Task: estimate the r2SCAN + T-matrix and Boltzmann transport result for a Fe-for-B substitution in boron nitride (BN) [F$\bar{4}$3m, No. 216] (1 × 10^20 defects per cm^3, each with charge -1 and 4 unpaired electrons, no phonon scattering by free carriers) (remark: this method missed its lab check on dopants that give free carriers; the defect's scattering is probably a little low; leaves out scattering by the defect's spin or reorientation).
Answer: κ$_{L}$ at 200 K 500 W/m·K, κ$_{L}$ at 400 K 292 W/m·K and κ$_{L}$ at 600 K 247 W/m·K

Task: estimate the HISS result for a vacancy–Ge defect pair (V$_\text{Si}$–Ge$_\text{Si}$) in 4H-silicon carbide (kk configuration on Si sites, total magnetic moment 2 μ_B for q = -2 and 1 μ_B for q = -3) (remark: the spin is unsure; the pair isn't bound at some charges; such values missed their lab check).
Answer: structural relaxation energy of the q = -2 state from the atomic positions of the q = -3 state 0.43 eV, Huang-Rhys parameter for charge state -2, from the relaxed geometry of charge state -3 5.8, effective vibrational energy ħΩ of the charge -2 state along the -2/-3 configuration coordinate 68 meV, structural relaxation energy of the q = -3 state from the atomic positions of the q = -2 state 0.44 eV, Huang-Rhys parameter for charge state -3, from the relaxed geometry of charge state -2 5.7 and effective vibrational energy ħΩ of the charge -3 state along the -2/-3 configuration coordinate 72 meV

Q: What does r2SCAN give for an O atom (bonded to 1 In and 3 Zn; 2.68 Å from the defect) at an O vacancy with one H 2.7 Å away (charge -1; as H on metal; the missing O was bonded to 1 In, 1 Ga and 1 Zn; the metals nearest to the vacant site are In at 1.3 Å, Ga at 1.6 Å, Zn at 2.7 Å, In at 3.1 Å and Ga at 3.4 Å) in amorphous InGaZnO$_{4}$ cooled from the melt at 270 K/ps (remark: not checked against measurements; a learned potential made the glass; metals trap two of the electrons, and in HSE06 such forms are almost never as stable as charge +1; without the cell's charged background, about 0.2 eV higher per unit of positive charge; with the core hole its sign may differ)?
A: The O 1s XPS binding energy shift (initial-state approximation) referenced to the mean of all O sites in the defect-free film is 0.19 eV and the ΔE$_{B}$(O 1s, initial state) with respect to the same site in the defect-free cell is -0.06 eV.

Q: What does HSE06-D3(BJ)//r2SCAN+rVV10 give for the reaction N-H* + SiH3(NiPr2) → N-SiH3* + HNiPr2 (first ligand exchange) on NH$_{2}$- and H-passivated Si(100)-2×1 with one of each per dimer, lined up on opposite sides of the dimer row (1.18 nm² supercell) (remark: not checked against measurements)?
A: The energy of adsorption of the unreacted species (exothermic taken as negative) is -0.50 eV, the E$_{rxn}$ (non-interacting reactants to non-interacting products) is -0.37 eV, the reaction energy from separated reactants to separated products at the most favorable site found is -0.44 eV, the energy of reaction with all products still adsorbed, relative to the isolated reactants is -0.96 eV and the E$_{des}$ of the gas-phase product is 0.60 eV.